A P_O center in monoclinic HfO2 in P2_1/c (charge 0, spin 1/2, on the O site with 3 Hf at a mean 2.08 Å, about C1 symmetry, nucleus: O with 4 Hf at 2.14 to 2.31 Å, 2.98 Å from the atom with the most spin) was studied in HSE06 (remark: this charge is never the stable one), where its oxygen-17 hyperfine interaction tensor eigenvalue closest to zero equals -10.6 MHz, its ¹⁷O A-tensor eigenvalue of intermediate magnitude equals -10.8 MHz, its largest-magnitude principal value of the ¹⁷O hyperfine tensor equals -20.9 MHz and its A_iso^core(¹⁷O) equals 2.52 MHz.
Al on Si's site next to interstitial F in α-quartz SiO2 in P3221 (charge +1, spin 1/2, about C1 symmetry, nucleus: O with 2 Si at 1.59 to 1.63 Å, 2.62 Å from the atom with the most spin) was studied in HSE06 (remark: a lower, rearranged state exists; HSE06, which gave the structure, may spread the hole too far), where its oxygen-17 hyperfine interaction tensor eigenvalue closest to zero equals 3.12 MHz, its ¹⁷O A-tensor eigenvalue of intermediate magnitude equals 3.43 MHz, its largest-magnitude principal value of the ¹⁷O hyperfine tensor equals -8.44 MHz and its A_iso^core(¹⁷O) equals 3.07 MHz.
Within HSE06, P on O's site in MgO in Fm-3m (charge +2, spin 1/2, about C2 symmetry, nucleus: O with 6 Mg at 2.09 to 2.18 Å, 2.84 Å from the atom with the most spin, mean of 2 alike) (remark: this charge is never the stable one) is found to have an oxygen-17 hyperfine interaction tensor eigenvalue closest to zero of -4.34 MHz, a ¹⁷O A-tensor eigenvalue of intermediate magnitude of -4.41 MHz, a largest-magnitude principal value of the ¹⁷O hyperfine tensor of -22.6 MHz and an A_iso^core(¹⁷O) of 4.87 MHz.
An Ag_Ga center in InGaZnO4 (indium gallium zinc oxide) in P2/m (Ga and Zn ordered in rows, charge +1, spin 1/2, about Cs symmetry, nucleus: O with 1 Ag at 1.97 Å and 3 In at 2.23 to 2.37 Å, 3.09 Å from the atom with the most spin) was studied in HSE06, where its oxygen-17 hyperfine interaction tensor eigenvalue closest to zero equals -1.94 MHz, its ¹⁷O A-tensor eigenvalue of intermediate magnitude equals 5.76 MHz, its largest-magnitude principal value of the ¹⁷O hyperfine tensor equals -13.9 MHz and its A_iso^core(¹⁷O) equals 0.84 MHz.
Within HSE06, a C_i center in corundum (Al2O3) (charge +1, spin 1/2, about C1 symmetry, nucleus: O with 4 Al at 1.86 to 1.91 Å, 2.36 Å from the atom with the most spin) (remark: this charge is never the stable one) is found to have an oxygen-17 hyperfine interaction tensor eigenvalue closest to zero of -9.66 MHz, a ¹⁷O A-tensor eigenvalue of intermediate magnitude of -10.2 MHz, a largest-magnitude principal value of the ¹⁷O hyperfine tensor of -20.9 MHz and an A_iso^core(¹⁷O) of 2.29 MHz.
The (O_C–V_C) defect complex in 4H-SiC (4H polytype, charge +1, spin 1/2, on the hexagonal site of C and the quasi-cubic site of C, about Cs symmetry, nucleus: O with 3 Si at 1.84 to 1.85 Å, part of the defect, 3.71 Å from the atom with the most spin) was studied in HSE06, where its oxygen-17 hyperfine interaction tensor eigenvalue closest to zero equals 3.89 MHz, its ¹⁷O A-tensor eigenvalue of intermediate magnitude equals 3.92 MHz, its largest-magnitude principal value of the ¹⁷O hyperfine tensor equals 4.79 MHz and its A_iso^core(¹⁷O) equals -0.30 MHz.
Within HSE06, a Mg_Ti center in rutile TiO2 (charge -1, spin 1/2, about Cs symmetry, nucleus: O with 3 Ti at 1.93 to 2.01 Å, 2.76 Å from the atom with the most spin, mean of 2 alike) (remark: this charge is never the stable one) is found to have an oxygen-17 hyperfine interaction tensor eigenvalue closest to zero of 0.11 MHz, a ¹⁷O A-tensor eigenvalue of intermediate magnitude of 0.18 MHz, a largest-magnitude principal value of the ¹⁷O hyperfine tensor of -9.65 MHz and an A_iso^core(¹⁷O) of 2.59 MHz.
A Cu_Zr center in monoclinic ZrO2 (charge +2, spin 3/2, about C1 symmetry, nucleus: O with 3 Zr at 2.08 to 2.18 Å and 1 O at 2.28 Å, 4.97 Å from the atom with the most spin) was studied in HSE06 (remark: a lower, rearranged state exists; the ground state is unsure), where its oxygen-17 hyperfine interaction tensor eigenvalue closest to zero equals -2.10 MHz, its ¹⁷O A-tensor eigenvalue of intermediate magnitude equals -2.46 MHz, its largest-magnitude principal value of the ¹⁷O hyperfine tensor equals -44.1 MHz and its A_iso^core(¹⁷O) equals 11.9 MHz.
The (Al_Si–V_N) defect complex in sinoite (Si2N2O) (charge +1, spin 1/2, about C1 symmetry, nucleus: O with 2 Si at 1.59 to 1.67 Å, 3.65 Å from the atom with the most spin) was studied in HSE06 (remark: this charge is never the stable one; not fully relaxed), where its oxygen-17 hyperfine interaction tensor eigenvalue closest to zero equals -37.6 MHz, its ¹⁷O A-tensor eigenvalue of intermediate magnitude equals -38.1 MHz, its largest-magnitude principal value of the ¹⁷O hyperfine tensor equals -52.0 MHz and its A_iso^core(¹⁷O) equals 2.90 MHz.
A vacancy of Ti in tetragonal SrTiO3 in I4/mcm (charge -3, spin 1/2, about C1 symmetry, nucleus: O with 2 Ti at 1.90 to 2.06 Å and 3 Sr at 2.68 to 2.83 Å, 5.12 Å from the atom with the most spin) was studied in HSE06 (remark: this charge is never the stable one; some of the distortion may be the host's own), where its oxygen-17 hyperfine interaction tensor eigenvalue closest to zero equals -0.08 MHz, its ¹⁷O A-tensor eigenvalue of intermediate magnitude equals -0.11 MHz, its largest-magnitude principal value of the ¹⁷O hyperfine tensor equals -9.17 MHz and its A_iso^core(¹⁷O) equals 2.57 MHz.
Within HSE06, C on O's site next to a vacancy of O in HfZrO4 in Pc (polar orthorhombic phase, Hf and Zr in alternate (001) planes, charge +1, spin 1/2, on the O site with 2 Hf and 2 Zr at a mean 2.19 Å and the O site with 2 Hf and 2 Zr at a mean 2.19 Å, about C1 symmetry, nucleus: O with 2 Hf at 2.03 to 2.21 Å and 1 Zr at 2.11 Å, 2.53 Å from the atom with the most spin) (remark: this charge is never the stable one) is found to have an oxygen-17 hyperfine interaction tensor eigenvalue closest to zero of -26.2 MHz, a ¹⁷O A-tensor eigenvalue of intermediate magnitude of -26.5 MHz, a largest-magnitude principal value of the ¹⁷O hyperfine tensor of -61.7 MHz and an A_iso^core(¹⁷O) of 9.41 MHz.
A vacancy of O in HfSiO4 in I41/amd (charge +1, spin 1/2, about Cs symmetry, nucleus: O with 1 Si at 1.66 Å and 2 Hf at 2.14 to 2.26 Å, 3.88 Å from the atom with the most spin) was studied in HSE06 (remark: this charge is never the stable one), where its oxygen-17 hyperfine interaction tensor eigenvalue closest to zero equals -6.74 MHz, its ¹⁷O A-tensor eigenvalue of intermediate magnitude equals -6.78 MHz, its largest-magnitude principal value of the ¹⁷O hyperfine tensor equals -11.5 MHz and its A_iso^core(¹⁷O) equals 0.83 MHz.
A vacancy of O next to a vacancy of O in α-quartz GeO2 in P3121 (charge -1, spin 1/2, about C2 symmetry, nucleus: O with 2 Ge at 1.73 to 1.75 Å, 6.28 Å from the atom with the most spin, mean of 2 alike) was studied in HSE06, where its oxygen-17 hyperfine interaction tensor eigenvalue closest to zero equals -4.07 MHz, its ¹⁷O A-tensor eigenvalue of intermediate magnitude equals -4.14 MHz, its largest-magnitude principal value of the ¹⁷O hyperfine tensor equals -5.53 MHz and its A_iso^core(¹⁷O) equals 0.28 MHz.
Within HSE06, N on O's site next to N on O's site in β-Ga2O3 in C2/m (charge -1, spin 1/2, on the O site with 3 Ga at a mean 1.87 Å and the O site with 3 Ga at a mean 1.87 Å, about C2h symmetry, nucleus: O with 3 Ga at 1.83 to 1.97 Å, 2.95 Å from the atom with the most spin, mean of 4 alike) (remark: this charge is never the stable one) is found to have an oxygen-17 hyperfine interaction tensor eigenvalue closest to zero of -0.02 MHz, a ¹⁷O A-tensor eigenvalue of intermediate magnitude of -0.05 MHz, a largest-magnitude principal value of the ¹⁷O hyperfine tensor of -3.05 MHz and an A_iso^core(¹⁷O) of 0.63 MHz.
Within HSE06, an O_i center in c-In2O3 (charge +1, spin 1/2, about C1 symmetry, nucleus: O with 1 O at 1.32 Å and 2 In at 2.20 to 2.27 Å, 1.32 Å from the atom with the most spin) is found to have an oxygen-17 hyperfine interaction tensor eigenvalue closest to zero of 33.6 MHz, a ¹⁷O A-tensor eigenvalue of intermediate magnitude of 37.5 MHz, a largest-magnitude principal value of the ¹⁷O hyperfine tensor of -177 MHz and an A_iso^core(¹⁷O) of 57.2 MHz.